Simulation summary

According to r²SCAN, the (100) surface of ScGeTe in P4/nmm (13.4 Å film) has a specific surface energy of 1.0 J/m^2.
At the r²SCAN level, a Ga-for-Co substitution (GaCo) in CoSn2 in I4/mcm, no. 140 (site fraction 1/8) shows a substitutional energy of 0.7 eV.